Calculated properties

Task: estimate the r²SCAN+D3(BJ) result for HfVSe4 [P2_1/m, #11] (spins antiparallel between neighbouring (010) planes).
Answer: net magnetic moment 0.03 μB per atom